In₃AlAs₄ in R3m was studied in HSE, where its calculated Eg^dir equals 0.809 eV. Mg₆ZnSn in Amm2 was studied in r2SCAN+SOC, where its density of states N(E) averaged over approximately EF ± 0.2 eV equals 0.347 states/eV per atom. Within PET-OMat-S (machine-learned potential), NaScTe₂ in R-3m is found to have a lowest Γ-point phonon frequency excluding acoustic modes (imaginary reported as negative) of 87.85 cm^-1, a lattice thermal conductivity (κxx + κyy + κzz)/3 at room temperature of 1.879 W/m·K, an in-plane (⊥ c) lattice thermal conductivity at room temperature of 2.292 W/m·K, a lattice contribution to the c-axis thermal conductivity at room temperature of 1.054 W/m·K and an average κL at room temperature (isotopically pure) of 1.898 W/m·K. Within PET-OMat-S (machine-learned potential), La₄N₂S₂Se in C2/m is found to have a lowest Γ-point phonon frequency excluding acoustic modes (imaginary reported as negative) of 76.63 cm^-1.